Formula  Symmetry  System  Method  Remark  Result
tetragonal As2Mn2Zr  #139  -  MACE-MPA-0 (machine-learned potential)  doubtful: it relaxed to a cell whose proportions differ from the given one's by over 8%  lowest ω_opt(Γ) (< 0 if imaginary) 91.07 cm⁻¹
tetragonal Al2CuPSe2  #119  -  DFT-r2SCAN  -  lowest ω_opt(Γ) (< 0 if imaginary) 69.52 cm⁻¹; mean phonon thermal conductivity κph at a temperature of 300 K 8.696 W m⁻¹ K⁻¹; lattice thermal conductivity κ⊥ (normal to c) at 300 K 10.57 W m⁻¹ K⁻¹; isotopically pure lattice thermal conductivity κ_pure at 300 K, averaged over x, y and z 8.830 W m⁻¹ K⁻¹
Cu5Si  R32  -  DFT-PBEsol  -  lowest ω_opt(Γ) (< 0 if imaginary) 107.9 cm⁻¹
PdAgO2  Pmmm  +1% biaxial strain in the (001) plane  DFT-r2SCAN  -  lowest ω_opt(Γ) (< 0 if imaginary) 114.1 cm⁻¹
cubic CuMgPtTi  #216  -  DFT-PBEsol  -  lowest ω_opt(Γ) (< 0 if imaginary) 94.13 cm⁻¹; dimensionless electron–phonon coupling λel-ph 0.525; electron mean free path at 300 K 2.690 nm
monoclinic Cd3S2Sn2Te3  #12  in the Sn2Ge3S2Te3 lattice  PET-MAD-S 1.6 (machine-learned potential)  -  lowest ω_opt(Γ) (< 0 if imaginary) -53.13 cm⁻¹
tetragonal Ag2KSbSe4  #121  -  DFT-HSE06  -  lowest ω_opt(Γ) (< 0 if imaginary) 18.79 cm⁻¹
BaSr2I6  R-3m  -  rVV10  -  lowest ω_opt(Γ) (< 0 if imaginary) 17.49 cm⁻¹
monoclinic Gd2O7Si2  #12  at 5 gigapascals  DFT-PBEsol  -  lowest ω_opt(Γ) (< 0 if imaginary) 71.11 cm⁻¹
L12 TaRh3  Pm-3m  +4.5% shear strain between [110] and [001]  DFT-r2SCAN  -  lowest ω_opt(Γ) (< 0 if imaginary) 107.0 cm⁻¹
BaSrZn2SiGa  P3m1  -  DFT-PBEsol  -  lowest ω_opt(Γ) (< 0 if imaginary) 61.90 cm⁻¹; ab-plane electron-phonon resistivity at 300 K 43.84 micro-ohm cm; c-axis resistivity due to electron-phonon scattering at 300 K 449.5 micro-ohm cm; dimensionless electron–phonon coupling λel-ph 0.708; electron mean free path at 300 K 3.568 nm
InSbS4  P2/m  -1.5% uniaxial strain along [010]  r2SCAN+D3(BJ)  -  lowest ω_opt(Γ) (< 0 if imaginary) 73.09 cm⁻¹